DFT results

The (110) face of As1 In2 Sb1 (Pmc2$_1$) (15.4 Å thick film) was studied in DFT-PBEsol, where its IP equals 4.7 eV.

The (001) face of copper antimony disulphide (C2/c) (5.3 Å thick film) was studied in DFT-HSE06 (remark: doubtful), where its IP equals 5.2 eV. Experimentally, CuSbS2 (Pnma) has an ionisation energy of 4.98 eV (surface cleaned in vacuo, no thermal treatment, Sb- and S-rich surface, XPS).

The (100) face of arsenopyrite-type rhodium diphosphide (P2$_1$/c) (10.6 Å thick film) was studied in DFT-HSE06, where its IP equals 5.6 eV.

The (100) face of Cs2 I4 Mg1 (I4/mmm) (14.5 Å thick film) was studied in PBEsol+D3, where its IP equals 4.9 eV.